DFT results

amorphous SiO2 with 4.1 Si-CH3 per nm², O atom (in CH2O2; bonded to C, and to Si of the surface) of reacted HCOOH (turned into C2H5O2 (with CH3 from the slab, on Si)), coverage 0.69 per nm² by PBEsol ΔSCF on r2SCAN+rVV10 geometries (remark: not checked against measurements; one small patch, and a learned potential made the glass; other products may be lower) → O 1s binding energy shift relative to O bonded to C in gas-phase HCOOH -1.53 eV
the gas-phase dissociative electron attachment e⁻ + BF3(py) → BF3⁻ + pyridine, py: pyridine by PBE0-D3(BJ)//ωB97X-D3(BJ) (remark: not checked against measurements) → 0 K thermochemical threshold energy 1.46 eV
otherwise H-terminated Si(001)-(2×1), reaction H2O(g) → OH* + H* (dissociative adsorption) at neighbouring atoms of two dimers in one row (bare Si and bare Si), 2.36 nm² cell by rev-vdW-DF2//r2SCAN+rVV10 (remark: r2SCAN+rVV10 missed its lab check on barriers) → energy barrier measured from the adsorbed state 0.05 eV, ETS − E(separated reactants) -0.75 eV, energy barrier of the reverse step 2.06 eV
ZnInGaO4 (space group R3m), Ge on Zn's site, ordered model, charge +2, no free-carrier scattering, 1e20 defects/cm³, averaged over directions by PBEsol (partly with r2SCAN force constants) + T-matrix and Boltzmann transport (remark: the same calculation in r2SCAN missed its lab check on dopants that give free carriers; the defect's scattering is probably a little low; the real, disordered material conducts heat much less well) → κph at 300 K for a 20 nm phonon-boundary scattering length 4.85 W/(m K), κph at 300 K for a 100 nm phonon-boundary scattering length 8.28 W/(m K), κph at 300 K for a 1000 nm phonon-boundary scattering length 13.9 W/(m K)
bare Cu(100) substrate, ordered monolayer of the sulfonic acid C12H26O3S (R-SO3H → RSO3* + ½ H2, R = dodecyl) by BEEF-vdW on rev-vdW-DF2 geometries (remark: this kind of calculation missed its lab check) → grafting density giving the lowest per-molecule energy (of 3.94, 4.51 and 5.26) 4.51 molecules/nm²
the reaction IrF6* → IrF5* + F* on Ir(111) precovered with 5.8 NH per nm², 1.03 nm² cell by rev-vdW-DF2 (remark: this method missed its lab check on clean surfaces' barriers; the layer rearranges into a higher form than its reference, and a lower one may exist) → energy barrier for the surface reaction from the adsorbed initial state 0.51 eV, apparent activation energy relative to the gas-phase reactant -2.78 eV, ΔEa,app (covered − clean), with gas-phase reference states -0.61 eV
RuO4 on NH-precovered Ru(0001) (5.9 NH/nm²), 1.02 nm² cell by rev-vdW-DF2 (remark: an adsorbed state may be short-lived) → shortest Ru_ads–Ru_surf distance 2.46 Å, d(O_ads–Ru_surf), shortest 1.98 Å, r_max(Ru–O), adsorbate-internal bonds 2.14 Å
Al_Pd in Pd(111) (site depth 2.3 Å) by rev-vdW-DF2 → vertical offset of Al above the highest atoms of the clean substrate -2.20 Å, deviation of the aluminum atom from the regular lattice position 0.06 Å, nearest-neighbor Al–Pd distance 2.67 Å, q_Bader(Al) 1.85 e, largest host-lattice atomic displacement u_max 0.05 Å
individual Au atom on the (111) surface of Ni by RPBE → shortest distance to an Ni atom at the most stable adsorption site 2.57 Å, height h at the preferred adsorption site, above the top atom of the clean surface 2.11 Å, Bader charge in the most favourable adsorption site -0.27 e, size of the adatom's Hirshfeld spin moment at its lowest-energy binding site 0.06 μB, hcp-hollow energy minus fcc-hollow energy 0.027 eV
an extra Mo atom in borosilicate glass with four B to 15 Si, Fermi level at mid-gap by r2SCAN+rVV10 on r2SCAN geometries (remark: not checked against measurements; the glass is a bond-switching model) → lowest-energy charge state 1 e
amorphous Al2O3 surface bearing 7.2 OH groups per nm², reaction O-H* + MoCl5 → O-MoCl4* + HCl at a full inhibitor layer of bis(dimethylamino)dimethylsilane (bound by SiMe2(NMe2)2 + H* → SiC4H12N* + C2H7N; 1.8 per nm²), 1.11 nm² cell, gas at 10 Pa by transition-state theory on r2SCAN+rVV10 (remark: not checked against measurements; from a constrained structure, not a true saddle; one patch of a glass that a learned potential made; the slab has a lower form; the top may be a constrained point on the way into the layer; with estimated vibrations) → log10 of the net rate per site in s⁻¹ at 250 °C, for this reaction in the absence of competing ones 2.4, log10 of the net rate per site in s⁻¹ at 400 °C, for this reaction in the absence of competing ones 1.7, log10 of the net rate per site in s⁻¹ at 550 °C, for this reaction in the absence of competing ones 1.3
polar orthorhombic (Pca21) Hf0.5Zr0.5O2 with Pb on 3.12% of the cation sites and compensating vacancies on 1.56% of the O sites, stress-free, one quasi-random Zr16Hf15PbO63 cell, single domain, axis 1 the long one and 3 along the polarization as counted from fluorite by HSE06 (remark: not checked against measurements) → elastic constant C44 90 GPa, elastic constant C55 80 GPa, elastic constant C66 116 GPa
gas-phase reaction SnCl4 + NH3 → SnCl3(NH2) + HCl by PBE0-D3(BJ) → imaginary frequency of the transition state (absolute value) 428 cm^-1, dTS(N-H), breaking bond 1.371 Å, dTS(Sn-Cl), breaking bond 3.247 Å, r‡(Cl···H), forming 1.474 Å, r‡(Sn···N), forming 2.066 Å
reaction H2* → 2 H* on Al-terminated RuAl(100) precovered with 7.4 Al per nm², 1.07 nm² cell by RPBE//rev-vdW-DF2 (remark: not checked against measurements; a stray imaginary mode, so a lower structure may lie near) → reaction energy with each species adsorbed separately 0.33 eV
gaseous 1-C4F8, name: octafluoro-1-butene by B2GP-PLYP-D3(BJ)//ωB97X-D3(BJ) → VIE 10.92 eV, adiabatic ionisation energy 10.33 eV, adiabatic electron affinity Eea 0.38 eV
AlMe3 adsorbed on the bare molybdenum (110) surface, coverage 0.89 per nm², intact by r2SCAN+rVV10 (remark: at best metastable, as a reacted form is lower in r2SCAN+rVV10) → energy cost of deforming the surface to its adsorbed geometry 0.20 eV, deformation energy of the adsorbate 0.58 eV, ΔE_int of the deformed adsorbate and slab -2.93 eV, nonlocal vdW term of the adsorption energy -0.56 eV
aqueous equilibrium [CdF3(H2O)2]⁻ ⇌ [CdF3(OH)]²⁻ + H2O + H⁺ by LC-ωPBE-D3(BJ)/SMD//B3LYP-D4 with no outer waters and a literature proton hydration energy (remark: the same calculation in ωB97M-V/SMD missed its lab check; the method's mean absolute error on like measurements is 4.1 log units) → pKa value at 25 °C 13.9
amorphous Si3N4, surface groups: 4.3 NH2/nm² + 4.3 NH/nm², tetrakis(dimethylamido)hafnium adsorbed on a full inhibitor layer of trichloro(propyl)silane (bound by Si(nPr)Cl3 + H* → SiC3H7Cl2* + HCl; 2.6 per nm²), 1.16 nm² cell, gas at 10 Pa by transition-state theory on HSE06-D3(BJ)//r2SCAN+rVV10 (remark: not checked against measurements; one patch of a glass that a learned potential made; the slab has a lower form; with estimated vibrations) → lg θeq for molecular adsorption at 250 °C, with no reactions considered -8.1
amorphous HfO2 surface bearing 6.7 OH groups per nm², reaction C3H9OSi* + H2 → C3H10OSi + H* at a full inhibitor layer of (dimethylamino)trimethylsilane (bound by SiMe3(NMe2) + H* → SiC3H9* + C2H7N; 2.5 per nm²), 1.19 nm² cell by r2SCAN+rVV10 (remark: this method missed its lab check on layers' densities and losses; one patch of a glass that a learned potential made) → reaction barrier from the adsorbed state 1.65 eV, energy of the transition state with respect to the separated reactants 1.52 eV, final-state energy with products adsorbed, relative to reactants at infinite separation 1.51 eV, reaction energy including product desorption, relative to the separated reactants 2.01 eV, ΔE_des (gaseous product) 0.50 eV
zinc-blende indium(III) arsenide (space group F-43m, no. 216), Ti dopant on an In site by r2SCAN+rVV10 with HSE06 band edges (remark: this method missed its lab check) → most positive thermodynamically stable charge state 1 e, lowest stable charge state 0.00 e
amorphous Ga2O3, Ga atom (neighbours O at 1.92, 1.97, 1.97, 2.00, 2.01 and 2.12 Å; nearest metal Ga at 2.89 Å; 3.63 Å from the defect) at interstitial H (charge +1; as a hydroxyl; nearest metals Ga at 2.4 Å, Ga at 2.5 Å, Ga at 2.8 Å, Ga at 3.3 Å and Ga at 3.3 Å) by LAK on r2SCAN geometries (remark: such values missed their lab check; a learned potential made the glass; includes a lasting rearrangement of the glass) → C_Q(⁷¹Ga) -11.1 MHz, asymmetry parameter of the nuclear quadrupole interaction 0.55
gaseous InH2(py), name: dihydrido(pyridine)indium by ωB97M-V//ωB97X-D3(BJ) (remark: not checked against measurements) → adiabatic electron affinity EA_ad (anion fragments into a weakly bound complex) 1.05 eV
CH3CH2CH3* on Al/Ir-terminated IrAl(110) by rev-vdW-DF2 (remark: this method missed its lab check on binding energies) → Gibbs free energy change on adsorption (harmonic) at 200 °C and 10 Pa 0.72 eV, Gibbs free energy change on adsorption (harmonic) at 300 °C and 10 Pa 0.93 eV, Gibbs free energy change on adsorption (harmonic) at 400 °C and 10 Pa 1.15 eV
TiO2 in non-crystalline form, reaction Ti-O + HF → Ti-F + H-O of one molecule with one Ti-O bond, at one 1.95 Å bond picked as typical, with the attacked Ti bonded to 6 O, and the leaving O to 3 Ti at angles of 107° and 135° to the bond by r2SCAN on r2SCAN+rVV10 geometries (remark: the same calculation in r2SCAN+rVV10 missed its lab check on reaction energies; a learned potential made the glass; other bonds change too; the search is unsure in glasses with a metal; the molecule splits at another bond first; the attacked bond doesn't fully break) → product-state energy with the free molecule plus empty glass as the zero of energy (negative = more stable) 0.22 eV